Q: What does PBEsol+DMFT give for VCo$_{4}$Ga$_{3}$ (Cmcm, No. 63) (at p = 5 GPa)?
A: The largest local d moment surviving at long times in the paramagnet is 0.331 μ_B, the maximum instantaneous local moment of a d shell is 1.790 μ_B and the mass enhancement factor is 1.605.

Task: estimate the PBEsol+DMFT result for SmCoSi (P4/nmm) (at 3 GPa).
Answer: largest local d moment surviving at long times in the paramagnet 0.189 μ_B, maximum instantaneous local moment of a d shell 1.385 μ_B and mass enhancement factor 1.205

Task: estimate the PBEsol+DMFT result for TiNiCo$_{2}$ (P4/mmm, No. 123).
Answer: largest local d moment surviving at long times in the paramagnet 0.441 μ_B, maximum instantaneous local moment of a d shell 1.615 μ_B and mass enhancement factor 1.743

Task: estimate the PBEsol+DMFT result for Mn3Ir4 (I4/mmm).
Answer: largest local d moment surviving at long times in the paramagnet 0.977 μ_B, maximum instantaneous local moment of a d shell 2.304 μ_B and mass enhancement factor 1.810